DFT results

Q: What does PET-OMat-S (machine-learned potential) give for RhPd5 (space group P4/mmm) (-3% (100) biaxial strain, out-of-plane dimension fixed)?
A: The lowest optical phonon at the zone centre (negative if imaginary) is 77.11 cm⁻¹.

Task: estimate the r2SCAN result for Tl2HSBr (space group P4mm).
Answer: lowest optical phonon at the zone centre (negative if imaginary) -147.4 cm⁻¹, mean electronic relative permittivity 5.613 and long-wavelength refractive index (mean over directions) 2.369

Task: estimate the PBEsol+D3 result for MgCdZnO3 (space group P3m1).
Answer: lowest optical phonon at the zone centre (negative if imaginary) 39.86 cm⁻¹

Task: estimate the HSE06 result for InGa3P3As (space group R3m) (-1.5% biaxial strain in the (0001) plane).
Answer: lowest optical phonon at the zone centre (negative if imaginary) 46.99 cm⁻¹

Task: estimate the rev-vdW-DF2 result for CsHSe (space group Pm).
Answer: lowest optical phonon at the zone centre (negative if imaginary) 47.97 cm⁻¹

Q: What does r2SCAN give for beta-B2O3 (space group Cmc21)?
A: The lowest optical phonon at the zone centre (negative if imaginary) is 288.3 cm⁻¹, the mean electronic relative permittivity is 2.891 and the long-wavelength refractive index (mean over directions) is 1.700.
When B2O3 (amorphous) is measured, the refractive index is 1.485 (at 589 nm).

Q: What does PBEsol give for Cd4SSe3 (space group R3m) (biaxially strained by +2% in the (0001) plane)?
A: The lowest optical phonon at the zone centre (negative if imaginary) is 28.54 cm⁻¹.

Task: estimate the HSE06 result for LiNi2P2 (space group I4/mmm).
Answer: lowest optical phonon at the zone centre (negative if imaginary) 164.1 cm⁻¹